First-principles data

r2SCAN ΔSCF on HSE06 geometries gives an O atom (bonded to 2 Ga at 1.91 Å and 1 Sn at 2.02 Å; bonded to the added Sn; 4.0 Å into the amorphous InGaZnO4 from the interface) at Sn on Ga's site with added F (charge 0; 5.0 Å into the amorphous InGaZnO4 from the interface) in a stack of a-SiO2 on a-InGaZnO4 (model 2) (remark: atoms' shifts narrowly missed their lab check; one small model of the interface) a XPS binding-energy shift of O 1s from the same atom's defect-free value of 0.13 eV.
r2SCAN ΔSCF on HSE06+D3(BJ) geometries gives an O atom (bonded to 2 Hf at 1.97 to 1.98 Å with an angle of 102°; 0.0 Å from the defect's centre; 1.2 Å into the amorphous HfO2 from the interface) at an O dangling bond (backed by two Hf) (charge -1; 1.2 Å into the amorphous HfO2 from the interface) in a stack of amorphous HfO2 film on a monolayer of MoS2 (remark: atoms' shifts narrowly missed their lab check; one small model of the interface) an O 1s BE shift (reference: mean peak position inside the amorphous HfO2, defect absent) of -1.57 eV.